First-principles data

crystal	space group	case	functional	remark	result
Ti<sub>4</sub>Mo<sub>3</sub>	C2/m	(001) surface plane, 10.4 Å thick film	HSEsol	-	vacuum work function 3.83 eV
VNi<sub>2</sub>Al<sub>3</sub>	P4/mmm	(110) surface plane, 5.9 Å thick film	PBEsol	doubtful	DOS within ~0.2 eV of E<sub>F</sub> 0.576 states/eV per atom; spin polarization near the Fermi level 9.37 %; largest on-site spin moment 1.400 μ_B
KMg<sub>4</sub>Sb<sub>3</sub>	P4/mmm	Ca-on-Mg substitution (Ca<sub>Mg</sub>), substitution level 1/16	HSE06	-	calculated largest E<sub>g</sub> near the Fermi energy 1.282 eV; calculated highest occupied to lowest unoccupied eigenvalue gap 1.282 eV
ScMnRh<sub>2</sub>	Fm-3m	(110) surface plane, 4.4 Å thick film	PBEsol+SOC	-	vacuum work function 4.02 eV
CaCo<sub>4</sub>In<sub>6</sub>	I-42m	(001) surface plane, 9.5 Å thick film	vdW-DF-C09	-	calculated band-gap energy 0.00 eV
MoReS3Se	P2/m	sheet, 3 layers	r2SCAN	doubtful	vacuum work function 4.69 eV
Mn<sub>2</sub>FeAs	F-43m	(110) surface plane, 6.0 Å thick film	PET-OMat-S (machine-learned potential)	-	surface energy 1.43 J/m²
Rb<sub>2</sub>AgPS<sub>4</sub>	P-1	neutral vacancy on the S sublattice (V<sub>S</sub>) (site 2 of 4), vs. pure elements, 32 atoms/cell	PBEsol	-	formation enthalpy 1.56 eV
BaFeRhAs<sub>2</sub>	I-4m2	-	SevenNet-0 (machine-learned potential)	-	formation energy from the elements -0.74 eV atom⁻¹
ScNi	Pm-3m	(110) surface, 17.7 Å film	HSE06	-	DOS within ~0.2 eV of E<sub>F</sub> 0.539 states/eV per atom
ordered Sc<sub>0.375</sub>Ga<sub>0.125</sub>Al<sub>0.5</sub>N	Cm	neutral Cu at an interstitial site (Cu<sub>i</sub>), vs. pure elements, 32 atoms/cell	optB88-vdW	doubtful: it includes the strain energy of another functional's geometry	formation enthalpy 5.32 eV
ordered AuAsSe<sub>0.25</sub>S<sub>0.75</sub>	P1	-	rev-vdW-DF2	-	formation energy from the elements -0.09 eV atom⁻¹
MgTaGe	P4/nmm	(001) surface plane, 14.0 Å thick film	vdW-DF3-opt2	-	DOS within ~0.2 eV of E<sub>F</sub> 0.599 states/eV per atom
PdSe (palladium monoselenide)	R3m	(11-20) surface plane, 15.9 Å thick film	r2SCAN	-	vacuum work function 5.26 eV
As<sub>2</sub>SSe<sub>2</sub>	P-1	neutral S-on-As antisite defect (S<sub>As</sub>) (next to 3 Se), vs. pure elements, 50 atoms/cell	rVV10	-	formation enthalpy 0.63 eV
beta-bismuth orthoniobate	-	Au-on-Nb substitution (Au<sub>Nb</sub>) (site 1 of 2), substitution level 1/4	r2SCAN	-	a-axis lattice constant 5.574 Å; lattice parameter b 7.654 Å; cell length c 7.801 Å; ⟨d⟩ from the doped site to its 6 NNs 1.996 Å; atomic volume change ΔΩ/Ω<sub>0</sub> -1.554 %